* tBuOH adsorbed on bare Co(0001), non-dissociative adsorption, θ = 1.19 nm⁻²: rev-vdW-DF2 shortest bond from adsorbate O to surface Co 2.15 Å